ReTcO6 in P4/mmm was studied in DFT (r2SCAN), where its total magnetic moment per atom equals 0.00 μ_B/atom.

Within r2SCAN+rVV10, Ge3TeSe2 in Pnma is found to have a mean atomic volume of 25.4 Å3/atom.

Within r2SCAN+U, ordered Zr0.5Ti0.5O2 in I41/amd is found to have a ΔH_f of -3.46 eV atom⁻¹. Experiment gives ZrTiO4 (Pbcn) a formation enthalpy of -2024.1 kJ/mol (298 K).

V3SbO10 in Pc was studied in r2SCAN+rVV10 with the gap of HSE06, with independent particles, where its extinction coefficient k of the film at 248 nm equals 1.20 and its refractive index n of the film at 248 nm equals 2.68.

Within DFT (r2SCAN), ordered In0.8Ga0.2N in I-4 is found to have a total magnetic moment per atom of 0.00 μ_B/atom.

Nb2ReRu in Fm-3m was studied in linear response in r2SCAN, where its λ equals 1.11.

Within hybrid DFT (HSE06), Ca2TiGeO6 in R3 is found to have a calculated band gap of 5.04 eV.

Within hybrid DFT (HSE06), LiVRuSi in F-43m (temperature: 300) is found to have a lattice contribution to the thermal conductivity at 300 K, maximum over all directions (Boltzmann transport, HSE06) of 35.38 W/mK, a κ_L,avg (300 K, isotopically pure, BTE, HSE06) of 39.65 W/mK, a proportion of heat-carrying phonon scattering due to 4-phonon interactions at 300 K (Peierls-Boltzmann equation, HSE06 hybrid functional) of 2.7 %, a thermal-conductivity-weighted median phonon mean free path at 300 K from HSE06 BTE calculations of 72.6 nm, a phonon thermal conductivity along a at 300 K from the BTE with HSE06 force constants of 35.38 W/mK and a HSE06 phonon thermal conductivity in the b direction at 300 K from Boltzmann transport theory of 35.38 W/mK.

Within r2SCAN+rVV10, Be2GeSe4 in I-4 is found to have a mean atomic volume of 20.4 Å3/atom.

Within DFT (r2SCAN), Cu3SiS4 in I-42m is found to have a phonon contribution to the resistivity at T = 300 K along the best-conducting axis of 58.80 micro-ohm cm.

Within r2SCAN+U, KMn2FeO6 in P-31m is found to have a ΔH_f of -1.88 eV atom⁻¹.

Within DFT (r2SCAN), GaCr5Se8 in C2/m is found to have a ΔH_f of -0.74 eV atom⁻¹.

Within AMSET (r2SCAN's bands fitted to HSE06's, with spin-orbit coupling), Li3ScTi4Co2Ni3Ge5 in C2 (temperature: 600, bands: hse06, carriers: holes, doping: 21) is found to have an AMSET-calculated hole mobility μ_h at 600 K of 14 cm² V⁻¹ s⁻¹, a second-best-axis μ_p at 600 K computed with AMSET of 14 cm² V⁻¹ s⁻¹, a relative contribution of polar optical phonons to hole scattering in the pure crystal at 600 K of 94 %, a 1/τ_POP (holes, pure crystal, 600 K) of 70.1 per ps, a carrier mobility at 600 K for p-type doping of 10²¹ cm⁻³ (AMSET) of 20 cm² V⁻¹ s⁻¹ and an electrical conductivity at a hole concentration of 10²¹ cm⁻³ and 600 K (AMSET) of 3241 S/cm.

Within DFT (r2SCAN), Be2GeO4 in I-42d (temperature: 300) is found to have a largest principal value of the r2SCAN BTE lattice thermal conductivity tensor at 300 K of 51.04 W/mK, a direction-averaged phonon thermal conductivity of the isotopically pure crystal at 300 K from the Boltzmann transport equation with r2SCAN of 54.90 W/mK, a 4ph scattering rate Γ_4ph normalised by the total rate for heat-carrying modes at 300 K (BTE with r2SCAN force constants) of 1.9 %, a cutoff MFP giving half of the total lattice thermal conductivity at 300 K by the BTE with the r2SCAN meta-GGA of 124.0 nm, a lattice thermal conductivity along the a axis at 300 K from the Boltzmann transport equation with r2SCAN of 51.04 W/mK and a r2SCAN lattice thermal conductivity κ_L in the b direction at 300 K from the phonon Boltzmann equation of 51.04 W/mK.

Within r2SCAN+rVV10, BiTeSe3 in P21/m is found to have a mean atomic volume of 31.1 Å3/atom.

Within hybrid DFT (HSE06), SnO2 in P42/mcm is found to have a calculated band gap of 2.47 eV. As measured, SnO2 (rutile, P42/mnm) has a band gap of 3.5 eV.

Within r2SCAN, from the optical spectrum, Bi2GaO5 in C2/c is found to have an intraband plasma frequency of 0.88 eV.

CaGeO3 in I41/a was studied in Boltzmann equation in r2SCAN, where its fraction of the phonon thermal conductivity carried by interband tunneling at 300 K (r2SCAN BTE) equals 17.42 % and its average phonon broadening relative to mode frequency at 300 K from the BTE with the r2SCAN functional equals 1.42 %.

MgCu3 in Pm-3m was studied in DFT (r2SCAN), where its incompressibility equals 112 GPa.

Within r2SCAN+rVV10, Cs2InGaTe4 in Cc is found to have a shear modulus G of 7 GPa and a Young's modulus (Y) of 19 GPa.

Li2SiS3 in Cmc21 was studied in DFT (r2SCAN), where its total magnetic moment per atom equals 0.00 μ_B/atom.

Within DFT (r2SCAN), Ba3Ta2Nb4Si4O26 in Cm is found to have a shear modulus G of 70 GPa and a Young's modulus (Y) of 169 GPa.

Within r2SCAN+rVV10, Ga5Si2As5Te4 in C222 is found to have a ΔH_f of -0.28 eV atom⁻¹.

Within DFT (r2SCAN), LiAl7 in P4/mmm is found to have a crystallographic density D_x of 2.54 g cm⁻³, an energy relative to competing phases of 22 meV atom⁻¹, a cohesive energy of 3.37 eV atom⁻¹ and a density of states at the Fermi energy of 0.35 per eV per atom.